- Mn2Ti2CSi2 in I4/mmm: PBEsol net magnetic moment 0.3 μB per atom
- TaCoSi in Cmcm: PBEsol formation energy -0.7 eV per atom
- SnPt3S8 in C2/m, (100)-plane biaxial strain: -2.4%: PBE0 calculated band gap 2.5 eV
- Ge2H8NO2P in P21/c: rVV10 (remark: doubtful: it relaxed to a cell whose proportions differ from the given one's by over 8%) mean electron effective mass 1.01 electron masses
- Hf3VSe7Te in P3m1: TM net magnetic moment 0.1 μB per atom
- Mg3Zn3Se5Te in P3m1: LDA mean electron effective mass 0.12 electron masses
- HgZn5Se4Te2 in P31m: SevenNet-l3i5 (machine-learned potential) (remark: without LO-TO splitting) highest zone-center phonon frequency 199 cm⁻¹
- PuIn2 in Cmmm, +2.25% biaxial strain in the (100) plane, other dimensions held: PBEsol (remark: not the ground state) density of states within about 0.4 eV of the Fermi level 2.588 states/eV per atom, largest spin moment on one atom 5.247 μB, energy relative to the unstrained cell 9.518 meV/atom, mean in-plane stress, positive in tension 2.654 GPa
- LuFeZn4 in F-43m: PET-OMat-S (machine-learned potential) shear modulus (Hill average) 49.29 GPa, Young's modulus (Hill average) 125.1 GPa, elastic constant C11 149.1 GPa, elastic constant C12 60.65 GPa, elastic constant C44 52.99 GPa, Poisson's ratio (Hill average) 0.269
- Cr4TiC5 in R-3m: r2SCAN density of states within about 0.2 eV of the Fermi level 0.311 states/eV per atom, spin polarisation near the Fermi level 54.86 %, largest spin moment on one atom 2.004 μB
- In3VO7 in R3m, +1% biaxial strain in the (0001) plane: HSE06 lattice constant a 8.753 Å, lattice constant c 7.441 Å, density 5.119 g/cm³, mean distance to the nearest neighbour 1.892 Å, shortest distance from In to its first shell of neighbours 2.054 Å, longest distance from In to its first shell of neighbours 2.281 Å
- Na4CuBr5 in R3m: HSE06 calculated band gap 2.9 eV